Calculated properties

Pd3P [I-4]; DFT (r2SCAN); formation energy -0.46 eV per atom
KYCu2P2 [P-3m1]; r2SCAN+rVV10; formation energy -0.86 eV per atom
Al2Te3 [Cc]; r2SCAN+rVV10; formation energy -0.53 eV per atom; vs experimental value: Al2Te3 (phase not stated): formation enthalpy -78 kcal/mol (298 K, combustion microbomb calorimetry)
PdAuTl2 [P-3m1]; DFT (r2SCAN); formation energy -0.14 eV per atom